Calculated properties

Calculations on a substitutional Au impurity at the In site in rhombohedral ZnInGaO4 in R3m (modeled as ordered, q = +2 defects at 1E20/cm³, 300 K, single-mode relaxation-time approximation, no phonon scattering by electrons or holes) with r2SCAN + T-matrix and Boltzmann transport (remark: this method missed its lab check on dopants that give free carriers; the defect's scattering is probably a little low; the change in the bonds probably reaches beyond the atoms calculated; the real, disordered material conducts heat much less well) yield a phonon MFP at 50% thermal conductivity accumulation of 210 nm.